Formula & Case & Method & Remark & net Mo loading per cycle at T = 100 °C [atoms/nm²] & net Mo loading per cycle at T = 200 °C [atoms/nm²] & net Mo loading per cycle at T = 300 °C [atoms/nm²] & net Mo loading per cycle at T = 400 °C [atoms/nm²] \\
\hline
thermal ALD of Mo on Mo(110) from MoBr4, then HCHO & doses: 10 Pa for 2 s then 100 Pa for 10 s, with 5 s purges & a mean-field microkinetic model on optB88-vdW//rev-vdW-DF2 (worse than guessing on published processes) & this model missed its lab check; saturation is unsure, as dense layers rebuild the surface; no growth of Mo, with solid C favoured; that may be false, as this functional puts deposition too far uphill & 0.00 & 0.00 & 0.00 & 0.00 \\